{"formula": "the gas-phase abstraction Si(CH3)4 + H → Si(CH2)(CH3)3 + H2", "xc": "ωB97M-V//ωB97X-D3(BJ)", "remark": "this method missed its lab check on activation energies", "activation enthalpy at 298 K (from separated reactants, doublet path) [kJ/mol]": 36.7}
{"formula": "R3m-phase InGaZnO4 doped on the Ga site at Lu/(Lu + Ga) = 11.1 at.% (1.4×10²¹ Lu atoms/cm³)", "case": "Ga and Zn ordered into separate layers, periodic impurities in the neutral charge state, lattice vectors from r2SCAN before doping, SOC off", "xc": "HSE06 on r2SCAN geometries", "remark": "not checked against measurements", "number of free carriers per dopant in the host's bands": 0.00, "computed band gap of the undoped host [eV]": 2.995, "computed gap between the doped cell's filled and empty bands (at the sampled k-points) [eV]": 3.094}
{"formula": "β-gallium(III) oxide", "case": "O monovacancy neighboring an Al substitutional on Ga, CN(O site) = 3 Ga at 1.91 Å on average, CN(Ga site) = 6 O at 2.00 Å on average, total moment 1 μ_B in the +1 charge state and 0 μ_B in the 0 charge state, using the metastable structure of the 0 charge state", "xc": "r2SCAN + one-dimensional multiphonon theory with HSE06 coupling", "remark": "one charge is never the lowest (negative U); the pair isn't bound at some charges; the host also self-traps holes; from an extrapolated curve; such values missed their lab check badly, and real capture can be far faster", "direct multiphonon capture cross-section at 300 K (hole capture at charge 0) [cm²]": 2.7e-15}
{"formula": "amorphous Al2O3/amorphous InGa3Zn2O8 heterostructure", "case": "O atom (bonded to 4 Al at 1.89 to 2.13 Å; 2.6 Å from the defect's centre; 1.9 Å into the amorphous Al2O3 from the interface) at an O vacancy (charge 0; 1.9 Å into the amorphous Al2O3 from the interface) in a stack", "xc": "DFT-HSE06", "remark": "one small model of the interface", "intrinsic-atomic-orbital (IAO) charge of O (ground state) [e]": -0.86}
{"formula": "hydroxylated (001) surface of monoclinic HfO2 with 7.6 bridging OH groups per nm²", "case": "Cl atom (in AlCl2; bonded to Al, and to Hf of the surface; accepting an H bond from O) of the adsorbed product of the step O-H* + AlCl3 → O-AlCl2* + HCl, θ = 0.95 nm⁻²", "xc": "PBEsol ΔSCF on r2SCAN+rVV10 geometries", "remark": "its lab check passed, but had no case like this; the product may have lower forms", "core-level Cl 2p3/2 binding energy (from the vacuum level of the adsorbate-free surface, calibrated to one measured line) [eV]": 203.80}
{"formula": "formation of SiCl(CH2)(CH3)2 and H2O from SiCl(CH3)3 and OH via gas-phase abstraction", "xc": "PW6B95-D3(BJ)//ωB97X-D3(BJ)", "remark": "the same calculation in ωB97M-V missed its lab check on activation energies", "activation enthalpy at 298 K (from separated reactants, doublet path) [kJ/mol]": -9.3}
{"formula": "surface reaction CH3CH2I_ads → C2H5_ads + I_ads on Mo(110) with 3.6 × 10¹⁴ cm⁻² of preadsorbed PF3", "case": "lateral cell area: 1.12 nm²", "xc": "rev-vdW-DF2", "remark": "further bonds break past the saddle", "C-I distance in the transition state (breaking bond) [Å]": 2.85, "magnitude of the transition state's imaginary frequency (rigid slab) [cm-1]": 64, "net Bader charge on the adsorbate in the transition state [e]": -0.16, "zero-point correction to the forward barrier [eV]": -0.12}
{"formula": "SiO2(101) (α-cristobalite) with OCH3 at 4.9 per nm²", "case": "one impact of a neutral 25 eV Ar atom, incidence angle 0° from the normal, closest approach of the incident line 2.00 Å to H 1.9 Å up and 1.51 Å to H 0.6 Å up from the top, substrate temperature 0 K, depths taken below the uppermost host atom, with negative values above it", "xc": "r2SCAN molecular dynamics", "remark": "one trajectory, not a mean", "distance from the projectile to its nearest atom (at 37.5 fs) [Å]": 2.04, "distance from the projectile to its nearest atom (at 44 fs) [Å]": 2.16, "distance from the projectile to its nearest atom (at 66.1 fs) [Å]": 2.19, "distance from the projectile to its nearest atom (at 93 fs) [Å]": 1.96, "distance from the projectile to its nearest atom (at 103.2 fs) [Å]": 1.94, "distance from the projectile to its nearest atom (at 171.6 fs) [Å]": 2.55}
{"formula": "a-In–Ga–Zn–O with cation ratio In:Ga:Zn = 3:2:1", "case": "H atom (neighbours Ga at 1.57 Å (which has 3 O), Ga at 2.02 Å (4 O); nearest O at 2.36 and 2.63 Å) at an O vacancy holding one H (charge +1; as H on metal; the missing O was bonded to 1 In and 2 Ga; nearest metals Ga at 1.7 Å, Ga at 2.1 Å, In at 2.5 Å, Ga at 3.0 Å and Zn at 3.6 Å)", "xc": "HSE06 on r2SCAN geometries", "remark": "such values missed their lab check, which had only other elements; a learned potential made the glass", "quadrupole coupling C_Q of ²H [MHz]": 0.089, "field-gradient asymmetry η": 0.11}
{"formula": "reactant complex of the gas-phase abstraction W((CH3)3CN)2(N(CH3)2)2 + OH → W((CH3)3CN)2(CH3NCH2)(N(CH3)2) + H2O", "case": "in the doublet electronic state", "xc": "PW6B95-D3(BJ)//ωB97X-D3(BJ)", "remark": "not checked against measurements", "enthalpy at 298 K relative to the separated reactants [kJ/mol]": -166.9}
{"formula": "crystalline Ga2(C3H7S)6 in which C3H7S corresponds to SMILES CC(C)[S-]", "case": "molecular crystal, s.g. P-1, 1 formula unit per primitive cell, hypothetical, aluminum-analogue packing, disorder resolved into an ordered model", "xc": "rev-vdW-DF2", "lowest optical phonon wavenumber at Γ [cm-1]": 35}
{"formula": "reactant complex of the gas-phase abstraction Cu(Me-amd) + O → Cu(CH3NC(CH2)NCH3) + OH", "case": "triplet; Me-amd: N,N'-dimethylacetamidinate", "xc": "ωB97X-D3(BJ)", "C-H distance (bond that the reaction breaks) [Å]": 1.10, "C-H Mayer bond order (bond that the reaction breaks)": 0.94, "O-H distance (bond that the reaction forms) [Å]": 6.11, "O-H Mayer bond order (bond that the reaction forms)": 0.00}
{"formula": "reaction HI* → H* + I* on Rh(111) precovered with 1.9 acac per nm²", "case": "1.57 nm² cell, acac: acetylacetonate", "xc": "harmonic transition-state theory on r2SCAN+rVV10//rev-vdW-DF2", "remark": "the same calculation in rev-vdW-DF2 missed its lab check on clean surfaces' barriers; the saddle is mainly another motion than the bond's breaking; the slab's lower magnetic state isn't used", "log10 of the forward rate constant in s⁻¹ (200 °C)": 12.5, "log10 of the forward rate constant in s⁻¹ (300 °C)": 12.5, "log10 of the forward rate constant in s⁻¹ (400 °C)": 12.6, "log10 of the backward rate constant in s⁻¹ (300 °C, per site at unit coverages)": -5.9}
{"formula": "diffusion of the pair of substitutional Mg and a vacancy on Ni sites along the Σ5 (310)[001] symmetric tilt grain boundary in CsCl-type NiAl", "xc": "DFT-r2SCAN", "remark": "not checked against measurements", "segregation energy from the same defect in bulk NiAl (negative if bound) [eV]": -2.12}
{"formula": "WC (tungsten carbide)", "sg": "P-6m2, no. 187", "case": "substrate-free layer, 0.71 nm thick, parallel to the (0001) plane, 5-atomic-layer slab, W termination on both surfaces, ordered O overlayer adsorbed on the upper one at a coverage of 6.8 atoms/nm², 300 K, current ∥ [11-20]", "xc": "PBEsol on rescaled r2SCAN geometries", "remark": "not checked against measurements", "ballistic conductance per width [G₀/nm]": 4.49, "ballistic conductance per cross-sectional area [×10¹⁵ S/m²]": 0.493, "ratio to the bulk's ballistic conductance per area": 1.62, "ratio to the bulk's conductivity (at the same constant relaxation time)": 1.46, "ratio to the clean film's ballistic conductance (along the same crystal direction)": 0.780}
{"formula": "reaction Ni(tmeda)(C2H5)Cl* + H* → Ni(tmeda)Cl* + C2H6* on Al-terminated Ni2Al3(10-11)", "case": "tmeda: tetramethylethylenediamine", "xc": "rev-vdW-DF2", "remark": "this method missed its lab check; a bond is so stretched that an adsorbate may be little more than its pieces; a pose with a barely broken bond is lower", "activation barrier from the separately adsorbed reactants [eV]": 1.52}
{"formula": "alpha-aluminum oxide", "case": "Zr substitutional on Al neighboring a Cl substitutional on O, charge 0, spin 1, about C1 symmetry, nucleus: Zr with 5 O at 2.11 to 2.31 Å and 1 Cl at 2.35 Å, part of the defect and with the most spin", "xc": "DFT-HSE06", "remark": "hardly checked against measurements for such a metal; the ground state is unsure; much of the isotropic part may be the PAW potential's error; the isotropic part is numerically unsure by about 3 MHz; the orbital term is left out, and may be large; the isotropic part lacks core polarization", "isotropic ⁹¹Zr hyperfine coupling a [MHz]": 100}
{"formula": "4H-silicon carbide", "sg": "P6_3mc, no. 186", "case": "P substitutional on Si neighboring a N substitutional on C, 4H polytype, charge 0, Cs symmetry, atom: the defect's N, with 3 Si as neighbours", "xc": "DFT-r2SCAN", "single-atom (Einstein) wavenumber (stiffest axis, with all other atoms held) [cm-1]": 747, "single-atom (Einstein) wavenumber (middle axis, with all other atoms held) [cm-1]": 737, "single-atom (Einstein) wavenumber (softest axis, with all other atoms held) [cm-1]": 449}
{"formula": "AlN:Ge (P63mc, [Ge] = 3.0×10²¹ cm⁻³, 6.25% of Al sites)", "case": "periodically repeated neutral dopants, lattice constants fixed at the undoped r2SCAN values, no SOC", "xc": "HSE06 on r2SCAN geometries", "remark": "not checked against measurements; its carriers are neither clearly free nor bound; the conduction band edge is ill-defined", "shift on doping of the lowest level into which the conduction band edge splits (minority spin) [eV]": -0.937, "spectral weight of the lowest level into which the conduction band edge splits (minority spin) [%]": 44, "shift on doping of the second-lowest level into which the conduction band edge splits (minority spin) [eV]": 0.308, "spectral weight of the second-lowest level into which the conduction band edge splits (minority spin) [%]": 51}
{"formula": "single Al atom adsorbed on clean GaAs(110)", "xc": "r2SCAN+rVV10", "distance to the nearest Ga atom (at its lowest site) [Å]": 2.63, "height above the clean surface's outermost atom (at its lowest site) [Å]": 1.05, "Bader charge (at its lowest site) [e]": 0.81, "magnitude of its Hirshfeld spin moment (at its lowest site) [μB]": 0.44}
{"formula": "silicon vacancy close to the Si(001)/Si3N4 interface", "case": "1.2 Å from interface 1 into the Si, bonds to 2 N and 2 Si", "xc": "TASK", "remark": "one site in one model; shallow levels aren't counted; the defect moves or rebonds away from this site; includes a wider rearrangement of the stack; its rebonding leaves an atom further out short of a bond", "stable charge with the Fermi level at the VBM of Si [e]": 0.00, "stable charge with the Fermi level at the CBM of Si [e]": -1}
{"formula": "R3m-phase InGaZnO4 doped on the In site at Pb/(Pb + In) = 11.1 at.% (1.4×10²¹ Pb atoms/cm³)", "case": "Ga and Zn ordered into separate layers, periodic impurities in the neutral charge state, lattice vectors from r2SCAN before doping, SOC off", "xc": "HSE06 on r2SCAN geometries", "remark": "not checked against measurements", "mean energy of the minority-spin Pb s level in the conduction band (above the valence band edge) [eV]": 3.15, "bottom of the minority-spin Pb s level in the conduction band (above the valence band edge) [eV]": 3.01, "top of the minority-spin Pb s level in the conduction band (above the valence band edge) [eV]": 3.29, "filling of the minority-spin Pb s level in the conduction band [%]": 0.0, "share on Pb of the minority-spin Pb s level in the conduction band [%]": 34}
{"formula": "gas-phase reaction GaH2F + H2 → GaH3 + HF", "xc": "ωB97X-D3(BJ)", "Ga-H distance (new bond in the first product) [Å]": 1.57, "Ga-H Mayer bond order (new bond in the first product)": 0.96, "Hirshfeld charge on the Ga in the first product [e]": 0.40, "H-F distance (new bond in the second product) [Å]": 0.93, "H-F Mayer bond order (new bond in the second product)": 0.97}
{"formula": "amorphous HfO2 between TaN(001) electrodes with 4.8 more O per nm²", "case": "added O atom (bonded to 1 Ta at 2.02 Å and 2 Hf at 2.12 Å; 1.9 Å into the amorphous HfO2 from the electrode's outer plane) at interstitial O (1.9 Å into the amorphous HfO2 from the electrode's outer plane) in a stack", "xc": "LAK ΔSCF on r2SCAN geometries", "remark": "atoms' shifts narrowly missed their lab check; one small model of the interface; the stack has a lower, rebuilt form; includes a wider rearrangement of the stack; the shift's zero is unsure by a few tenths of an eV", "core-level O 1s binding-energy shift (relative to the mean line 3 to 5.5 Å from the metal in the amorphous HfO2 without the defect) [eV]": -1.04}